Calculated properties

Cu1 In2 Rh4 Sc1 (space group P4/mmm) by DFT (r2SCAN) => average Bader volume of Sc 9.6 Å3, average Bader volume of Rh 18.1 Å3, average Bader volume of Cu 11.8 Å3, average Bader volume of In 14.8 Å3
F5 K1 O1 Rb2 Ru1 (space group I4mm) by DFT (r2SCAN) => average Bader volume of Rb 26.9 Å3, average Bader volume of K 17.2 Å3, average Bader volume of Ru 11.0 Å3, average Bader volume of O 17.0 Å3, average Bader volume of F 15.8 Å3